DFT results

Calculations on Te2Se [R3m] (-1.2% biaxial strain in the (0001) plane) with PET-OMAD-S+D3(BJ) (machine-learned potential) yield a total energy per atom referenced to zero strain of 1.394 meV atom⁻¹ and a half-trace of the in-plane stress tensor (compression negative) of -0.688 GPa. Calculations on NiPt [R-3m] (+1.5% biaxial strain in the (10-10) plane) with EAM (force field) yield a total energy per atom referenced to zero strain of 4.513 meV atom⁻¹ and a half-trace of the in-plane stress tensor (compression negative) of 3.759 GPa. With DFT-PBEsol, we obtain for InAl4N2P3 [R3m] (+2% biaxial strain in the (10-10) plane) a total energy per atom referenced to zero strain of 7.817 meV atom⁻¹ and a half-trace of the in-plane stress tensor (compression negative) of 3.679 GPa. With DFT (LDA), we obtain for SrOs2O6 [P-31m] (+0.5% biaxial strain in the (0001) plane) a total energy per atom referenced to zero strain of 0.602 meV atom⁻¹ and a half-trace of the in-plane stress tensor (compression negative) of 1.393 GPa.